At the DFT (r2SCAN) level, YSc2Au2 (space group P4/mbm) shows an Y 4d PDOS at E_F (states/eV/Y atom) of 1.75, a Sc 3d PDOS at E_F (states/eV/Sc atom) of 1.51 and an Au 5d PDOS at E_F (states/eV/Au atom) of 0.090.

At the DFT (r2SCAN) level, Ga2SbS4 (space group #126) shows an occupation n_4s per Ga atom of 0.9, a DOS-weighted average of E − E_VBM over occupied Ga 4s states of -7.43 eV, an occupation n_4p per Ga atom of 1.6, an occupation n_5s per Sb atom of 1.9, a DOS-weighted average of E − E_VBM over occupied Sb 5s states of -7.63 eV and an occupation n_5p per Sb atom of 2.5.

At the DFT (r2SCAN) level, AcO2H2Cl (space group #11) shows a conduction-band density-of-states effective mass of 0.40 mₑ, an effective density of states in the conduction band at room temperature of 6.3e+18 cm^-3, an energy distance from the lowest conduction band to the next of 0.37 eV, a hole effective mass m_h* of 1.7 mₑ, a hole DOS effective mass of 1.7 mₑ and a N_V (300 K) of 5.7e+19 cm^-3.

At the DFT (r2SCAN) level, Fe3Co3Ge2 (iron cobalt germanide) (space group #47) shows a bulk modulus B_0 of 194 GPa.

At the DFT (r2SCAN) level, MnS2 (manganese sulfide) (space group #58) shows an average Bader volume of Mn of 9.7 Å^3 and an average Bader volume of S of 21.3 Å^3.

At the r2SCAN+U level, Ba2ErCu3O6 (space group P4/mmm) shows an average QTAIM charge of Ba of 1.53 e, an average QTAIM charge of Er of 2.21 e, an average QTAIM charge of Cu of 0.86 e and an average QTAIM charge of O of -1.31 e.

At the r2SCAN+rVV10 level, Cs4CePm3S8 (space group R-3m) shows an energy separation to the next valence band of the same spin of 1.96 eV and an absolute energy difference between the majority- and minority-spin VBMs of 1.94 eV.

At the DFT (r2SCAN) level, FePd2 intermetallic (space group #139) shows an intraband plasma frequency of 6.76 eV, a r.m.s. Fermi speed of 6.54 ×10⁵ m/s, an electrical resistivity times electron MFP of 8.06 ×10⁻¹⁶ Ω m², a minimum plasma frequency of 5.86 eV, an ω_p,max of 7.16 eV and a product of resistivity and electron mean free path along the most favourable axis of 6.62 ×10⁻¹⁶ Ω m².